Computed values

With LDA, we obtain for In₃GaSe₂S₂ (P3m1) (biaxially strained by -1.5% in the (0001) plane) a volume of 25 Å³/atom.

Calculations on Au4C2Ge (R3m) (at 3 GPa) with r2SCAN yield a volume of 16 Å³/atom.

Calculations on SrAg₂O₂ (I4₁/amd) with MACE-MPA-0 (machine-learned potential) yield a lowest optical phonon at the zone centre (negative if imaginary) of 12.62 cm⁻¹.

With PBEsol, we obtain for Mg₂Cd₂TeSe₃ (R3m) a computed smallest direct gap of 0.783 eV.

With PBE, we obtain for Ba₂ZrTiO₆ (P4/mmm) ([001] axis strained uniaxially by +0.8%) a lattice constant a of 5.812 Å, a lattice constant c of 4.188 Å, a density of 5.984 g/cm³, a mean distance to the nearest neighbour of 2.205 Å, a shortest distance from Ba to its first shell of neighbours of 2.906 Å and a longest distance from Ba to its first shell of neighbours of 2.934 Å.

With PBE, we obtain for KLaHf₂O₆ (P4/mmm) (remark: doubtful) a hole mass (harmonic mean over directions) of 1.627 m_e.

With PBEsol, we obtain for YVCoAu (Amm2) a density of states within about 0.2 eV of the Fermi level of 0.701 states/eV per atom and a mean Fermi velocity of 2.314 10⁵ m/s.

With PET-OMAD-S (machine-learned potential), we obtain for In3GaSb4 (P3m1) an elastic constant C44 of 17.37 GPa.

Calculations on Cd6Se5Te (Cm) (-1.6% biaxial strain in the (100) plane) with LDA (remark: doubtful: the gap is so narrow that the bands may be inverted) yield a hole mass (harmonic mean over directions) of 0.113 m_e.

With LDA, we obtain for TaMoS₂Te₂ (P6̄m2) a density of states within about 0.2 eV of the Fermi level of 0.636 states/eV per atom.

With PBEsol, we obtain for Mn₂HgGe (Pmmm) a net magnetic moment of 1.5 μB/atom.

Calculations on a sheet of CuTeMoO6 with r2SCAN yield a mean electron effective mass of 2.59 m_e.